InGaAlP3 (P3m1)
functional: r2SCAN meta-GGA
CBM effective mass: 0.15 m₀

In2Ge2ScGaS6 (C2)
functional: r2SCAN meta-GGA
CBM effective mass: 0.55 m₀

Li4NI (R-3m)
functional: LAK
CBM effective mass: 0.42 m₀

ScSbS2F2 (Pmn2_1)
functional: optB88-vdW
CBM effective mass: 1.26 m₀